First-principles data

BaF4Pd (P4/mbm, no. 127), element: F by an NMR calculation (GIPAW in PBEsol, calibrated on measured shifts) → mean ¹⁹F NMR shift -373 ppm